DFT results

Cl-substituted, initially bare wurtzite ZnO(10-10) (6.0 O nm⁻² removed, 2 Cl added per O removed), surface unit cell of 1.34 nm² / HSE06//r2SCAN+rVV10 / E_VBM − E_vac for the upper half of the slab -8.23 eV / conduction band edge of the slab's upper half on the absolute (vacuum) scale -4.30 eV
initially bare Si0.5Ge0.5(100), with buckled dimers (p(2×2)), after adsorbing 8.2 F per nm², 1.23 nm² cell / HSE06//r2SCAN+rVV10 (remark: a rebuilt layer, which a real surface needn't reach; one random arrangement of the alloy; r2SCAN+rVV10 missed its lab check on level shifts) / E_VBM − E_vac for the upper half of the slab -6.36 eV / conduction band edge of the slab's upper half on the absolute (vacuum) scale -5.40 eV
AlN(0001), with NH2 on three in four of the top Al atoms and NH3 on the rest, after replacing 1.0 NH2 per nm² by Cl, 1.00 nm² cell / HSE06//r2SCAN+rVV10 (remark: the polar slab has an unscreened field) / E_VBM − E_vac for the upper half of the slab -6.11 eV / conduction band edge of the slab's upper half on the absolute (vacuum) scale -1.03 eV
HF-adsorbed β-Si3N4(10-10) (3.0 molecules/nm², initially bare), surface unit cell of 1.32 nm² / r2SCAN+rVV10 (remark: a rebuilt layer, which a real surface needn't reach) / E_VBM − E_vac for the upper half of the slab -6.00 eV / conduction band edge of the slab's upper half on the absolute (vacuum) scale -2.52 eV
surface of amorphous Al2O3, initially clean, with HCl adsorbed at an areal density of 14.4 nm⁻², surface unit cell of 1.11 nm² / r2SCAN+rVV10 (remark: a rebuilt layer, which a real surface needn't reach; one patch of a glass that a learned potential made) / E_VBM − E_vac for the upper half of the slab -7.82 eV / conduction band edge of the slab's upper half on the absolute (vacuum) scale -3.17 eV
amorphous SiO2 with OH (rearranged, 5.5 HF adsorbed per nm²), surface unit cell of 1.45 nm² / HSE06//r2SCAN+rVV10 (remark: a rebuilt layer, which a real surface needn't reach; one patch of a glass that a learned potential made) / E_VBM − E_vac for the upper half of the slab -9.48 eV / conduction band edge of the slab's upper half on the absolute (vacuum) scale -1.89 eV
initially bare amorphous HfO2, after replacing 2.5 O per nm² by S, 1.20 nm² cell / r2SCAN+rVV10 (remark: a rebuilt layer, which a real surface needn't reach; one patch of a glass that a learned potential made) / E_VBM − E_vac for the upper half of the slab -6.65 eV / conduction band edge of the slab's upper half on the absolute (vacuum) scale -3.12 eV
MgO(111) pre-hydroxylated to 13.1 bridging OH per nm², with 2.2 HF per nm² subsequently adsorbed, surface unit cell of 0.92 nm² / r2SCAN+rVV10 (remark: a rebuilt layer, which a real surface needn't reach) / E_VBM − E_vac for the upper half of the slab -5.10 eV / conduction band edge of the slab's upper half on the absolute (vacuum) scale -0.96 eV